Computed values

the gas-phase ion-pair formation e⁻ + TiCl3(SMe) → TiCl3⁻ + SMe⁺ (rearranged) + e⁻ was studied in PBE0-D3(BJ)//ωB97X-D3(BJ) (remark: not checked against measurements), where its minimum energy thermochemically required for the reaction at 0 K equals 8.59 eV. Within HSE06 on r2SCAN geometries, a Ga atom (neighbours O at 1.83, 1.83 and 1.85 Å; H at 1.62 Å; nearest metal Ga at 2.97 Å; 1.62 Å from the defect) at an O vacancy holding two H (charge 0; as two H on metals; the missing O was bonded to 1 In and 3 Zn; nearest metals Zn at 1.8 Å, In at 1.9 Å, Zn at 2.0 Å, Zn at 3.2 Å and Zn at 3.2 Å) in amorphous InGaZnO4 with a low mass density of 4.75 g cm⁻³ (remark: such values missed their lab check; a learned potential made the glass; includes a lasting rearrangement of the glass; the sign means little, as η is near 1) is found to have a ⁷¹Ga quadrupolar coupling constant C_Q of -5.4 MHz and a η (EFG) of 0.86.